Calculated properties

Task: estimate the r²SCAN result for Cl on Te's site next to a vacancy of Cd in zinc-blende CdTe (space group F-43m) (charge -1) (remark: such values missed their lab check, which had only other elements).
Answer: initial-state Cd 3d BE shift vs. the perfect crystal (avg. of 3 atoms, 3.5 Å from defect center) -0.06 eV, initial-state Te 3d BE shift vs. the perfect crystal (avg. of 3 atoms, 3.5 Å from defect center) -0.75 eV, initial-state Cd 3d BE shift vs. the perfect crystal (avg. of 6 atoms, 4.8 Å from defect center) -0.39 eV, initial-state Te 3d BE shift vs. the perfect crystal (avg. of 3 atoms, 5.6 Å from defect center) -0.10 eV and initial-state Cd 3d BE shift vs. the perfect crystal (avg. of 3 atoms, 5.9 Å from defect center) -0.42 eV